DFT-r2SCAN gives InAs (space group F-43m) doped with 5.6×10²⁰ cm⁻³ Sn occupying 3.12% of the As sublattice (non-SOC calculation, ordered array of charge-neutral dopants, undoped r2SCAN+rVV10 cell parameters) (remark: not checked against measurements) a theoretical undoped host band gap of 0.128 eV.
G0W0@ωB97X-D3(BJ)//ωB97X-D3(BJ) gives gaseous Fe(CO)3(SMe2) (name: tricarbonyl(dimethyl sulfide)iron) (remark: not checked against measurements; a ground state's spin is unsure) a binding energy of occupied level 13, counted from the highest, with levels of like energy grouped of 15.0 eV, a binding energy of occupied level 14, counted from the highest, with levels of like energy grouped of 15.1 eV, a binding energy of occupied level 15, counted from the highest, with levels of like energy grouped of 15.1 eV, a binding energy of occupied level 16, counted from the highest, with levels of like energy grouped of 15.2 eV, a binding energy of occupied level 17, counted from the highest, with levels of like energy grouped of 15.3 eV and a binding energy of occupied level 18, counted from the highest, with levels of like energy grouped of 15.4 eV.